Calculated properties

| Crystal | Space group | Functional | Result |
|---|---|---|---|
| tetragonal Sc2Ti2O5Se2 | No. 139 | DFT (r2SCAN) | hole effective mass in the ab plane 0.49 mₑ |
| monoclinic BaSrSiSe4 | No. 11 | r²SCAN+rVV10 | b-axis hole effective mass 0.30 mₑ; m_h* at 20° from [101] 2.9 mₑ; m_h* at 5° from [10−1] 6.7 mₑ |
| orthorhombic Sr2ScAlSe5 | No. 36 | r²SCAN+rVV10 | b-axis hole effective mass 0.60 mₑ; hole effective mass along a 1.9 mₑ; c-axis hole mass m_h,c 2.1 mₑ |
| orthorhombic RbCu2VS4 | No. 40 | DFT (r2SCAN) | c-axis hole mass m_h,c 1.1 mₑ; hole effective mass along a 1.9 mₑ; b-axis hole effective mass 7.2 mₑ |
| Li2ThSnSe4 | P2/m | r²SCAN+rVV10 | hole mass 3° off the ab-plane normal 0.36 mₑ; b-axis hole effective mass 0.58 mₑ; m_h* (3° from a) 1.4 mₑ |
| TlCoCl4 | P-1 | r²SCAN+U+rVV10 | m_h* at 11° from [011] 3.5 mₑ; m_h* at 8° from [1−11] 6.8 mₑ; m_h* at 9° from [110] 8.5 mₑ |
| monoclinic BaAs2Se4 | No. 9 | r²SCAN+rVV10 | m_h* (7° from a) 0.89 mₑ; b-axis hole effective mass 1.0 mₑ; hole mass 7° off the ab-plane normal 1.7 mₑ |
| monoclinic La2YIn3Te6 | No. 12 | r²SCAN+rVV10 | hole effective mass perpendicular to the ab plane 0.17 mₑ; hole effective mass along a 0.23 mₑ; b-axis hole effective mass 0.23 mₑ |
| TlCrBr4 | C2/c | r²SCAN+U+rVV10 | m_h* (4° from a) 0.48 mₑ; hole mass 4° off the ab-plane normal 4.7 mₑ; b-axis hole effective mass 9.5 mₑ |
| monoclinic NaCa2BiCl8 | No. 10 | r²SCAN+rVV10 | m_h* at 12° from [10−1] 1.3 mₑ; m_h* at 15° from [101] 2.3 mₑ; b-axis hole effective mass 4.0 mₑ |
| orthorhombic Ba2La2Se5 | No. 64 | r²SCAN+rVV10 | b-axis hole effective mass 0.65 mₑ; c-axis hole mass m_h,c 0.68 mₑ; hole effective mass along a 9.5 mₑ |
| tetragonal Rb2TaSeCl5 | No. 107 | r²SCAN+rVV10 | hole effective mass in the ab plane 2.1 mₑ; c-axis hole mass m_h,c 0.91 mₑ |
| trigonal CsAgCeCl6 | No. 163 | r²SCAN+rVV10 | hole effective mass in the ab plane 20 mₑ |
| tetragonal CsLiZnTe2 | No. 119 | r²SCAN+rVV10 | hole effective mass in the ab plane 0.62 mₑ; c-axis hole mass m_h,c 4.3 mₑ |
| tetragonal Rb2MgCl4 | No. 139 | r²SCAN+rVV10 | hole effective mass in the ab plane 5.5 mₑ; c-axis hole mass m_h,c 3.4 mₑ |
| monoclinic CaTi2TeO8 | No. 12 | DFT (r2SCAN) | b-axis hole effective mass 1.8 mₑ; m_h at 13° to the (100) plane normal 2.0 mₑ; hole effective mass at 13° from the c axis 2.8 mₑ |
| orthorhombic K4HCl3 | No. 65 | r²SCAN+rVV10 | c-axis hole mass m_h,c 2.5 mₑ |
| trigonal RbAgGeF6 | No. 149 | DFT (r2SCAN) | hole effective mass in the ab plane 32 mₑ |
| monoclinic K4CuAgAs2 | No. 12 | r²SCAN+rVV10 | m_h* at 10° from [101] 2.1 mₑ; m_h* at 6° from [10−1] 3.2 mₑ; b-axis hole effective mass 4.1 mₑ |
| monoclinic Na2Sr2US6 | No. 12 | r²SCAN+rVV10 | m_h* at 6° from [101] 1.5 mₑ; b-axis hole effective mass 1.6 mₑ; m_h* at 10° from [10−1] 4.5 mₑ |
| triclinic Ac2NiOsO8 | No. 2 | r²SCAN+U | hole mass 7° off the ab-plane normal 1.0 mₑ; m_h* at 7° from [1−10] 2.5 mₑ; m_h* at 11° from [110] 4.7 mₑ |
| rhombohedral rubidium hexafluoroarsenate(V) (RbAsF6) | No. 166 | DFT (r2SCAN) | hole effective mass in the ab plane 8.9 mₑ; c-axis hole mass m_h,c 6.3 mₑ |
| monoclinic Li3FeO2F2 | No. 13 | r²SCAN+U | hole effective mass at 2° from the c axis 11 mₑ |
| tetragonal SrPbMn2Cl8 | No. 119 | r²SCAN+U+rVV10 | hole effective mass in the ab plane 0.76 mₑ |
| orthorhombic CsCaPdF6 | No. 74 | DFT (r2SCAN) | b-axis hole effective mass 0.92 mₑ |
| monoclinic AcSBr | No. 14 | r²SCAN+rVV10 | c-axis hole mass m_h,c 0.45 mₑ; b-axis hole effective mass 4.5 mₑ; effective mass of holes normal to the (100) plane 17 mₑ |
| orthorhombic Fe5O4F8 | No. 65 | r²SCAN+U | hole effective mass along a 0.67 mₑ; b-axis hole effective mass 3.5 mₑ; c-axis hole mass m_h,c 8.0 mₑ |
| orthorhombic GaPSe2S2 | No. 16 | r²SCAN+rVV10 | hole effective mass along a 0.83 mₑ; c-axis hole mass m_h,c 1.8 mₑ; b-axis hole effective mass 2.4 mₑ |
| NaSb3F10 | P63 | DFT (r2SCAN) | hole effective mass in the ab plane 9.7 mₑ; c-axis hole mass m_h,c 4.2 mₑ |
| Er3NiGaS7 | P63 | DFT (r2SCAN) | hole effective mass in the ab plane 1.8 mₑ; c-axis hole mass m_h,c 4.0 mₑ |
| tetragonal Ra2NdCu2NbO8 | No. 123 | DFT (r2SCAN) | hole effective mass in the ab plane 0.41 mₑ |
| monoclinic AgGe2BO6 | No. 15 | DFT (r2SCAN) | hole effective mass at 3° from the c axis 10 mₑ; b-axis hole effective mass 17 mₑ; m_h at 3° to the (100) plane normal 46 mₑ |